First-principles data

Within HSE06-D3(BJ)//r²SCAN+rVV10 with a CCSD(T) cluster correction, the reaction SiH4(g) → SiH3* + H* (dissociative adsorption) at two bonded surface atoms (bare Si and bare Si) on hydrogen-passivated silicon (110) surface outside the reaction site (surface cell area 1.25 nm²) (remark: r2SCAN+rVV10 missed its lab check on barriers) is found to have an activation barrier (from the adsorbed state) of 0.47 eV, a transition-state energy (relative to the separated reactants) of 0.15 eV, a reverse barrier of 2.51 eV and an overall barrier (largest rise from any state to a later one) of 0.47 eV.
Within HSE06-D3(BJ)//r²SCAN+rVV10, the reaction O-H* + HfCp(OMe)3 → O-Hf(C5H5)(OMe)2* + MeOH (HfCp(OMe)3 = (cyclopentadienyl)trimethoxohafnium) on amorphous Al2O3 film surface with an areal OH density of 7.2/nm² (1.11 nm² surface unit cell) (remark: r2SCAN+rVV10 missed its lab check on barriers; a lower path may exist; one patch of a glass that a learned potential made; the slab has a lower form) is found to have an activation barrier (from the adsorbed state) of 0.27 eV and a transition-state energy (relative to the separated reactants) of -1.70 eV.
The etch step *Ga + *NH2 + HF(g) → *Ga-F + NH3(g) (HF turning NH2 into NH3) on GaN(0001) with 75% of the surface Ga atoms terminated by NH2 and 25% by NH3 (surface unit cell of 1.05 nm²) was studied in ωB97M-V//r²SCAN+rVV10 (remark: not checked against measurements; a barrierless path may exist; a higher saddle may lie on the way; the polar slab has an unscreened field; the saddle covers only a later part of the step), where its activation barrier (from the start of the path) equals 1.07 eV and its transition-state energy (relative to the separated reactants) equals 0.36 eV.
The reaction N-H* + SiH2(NEt2)2 → N-SiH(NEt2)2* + H2 (SiH2(NEt2)2 = bis(diethylamino)silane) on amorphous Si3N4 with surface densities of 4.3 NH2 and 4.3 NH per nm² (2.33 nm² surface unit cell) was studied in ωB97M-V//r²SCAN+rVV10 (remark: r2SCAN+rVV10 missed its lab check on barriers; its edge-sharing tetrahedra may be unusually reactive; one patch of a glass that a learned potential made; the slab has a lower form), where its activation barrier (from the adsorbed state) equals 1.65 eV and its transition-state energy (relative to the separated reactants) equals 0.64 eV.